DFT results

crystal & symmetry & system & functional & remark & result \\
\hline
Zr$_4$CN$_3$ & P4/mmm & (110) surface plane, 6.9 Å thick & PBEsol & doubtful & DOS near E$_F$ (about ±0.2 eV) 0.224 states/eV per atom \\
ZnNiCu$_2$Te$_4$ & I$\bar{4}$2m & Se-on-Te substitution (Se$_{\mathrm{Te}}$), substitution level 1/16 & PBEsol & - & substitution energy -0.3 eV \\
Pd4P & I41/a & (110) surface, 7.2 Å film & r²SCAN+rVV10 & - & DOS near E$_F$ (about ±0.2 eV) 0.473 states/eV per atom \\
Ni$_5$Si & Pmmn & - & MACE-MPA-0 (machine-learned potential) & without LO-TO splitting & highest Γ-point phonon frequency 296 1/cm \\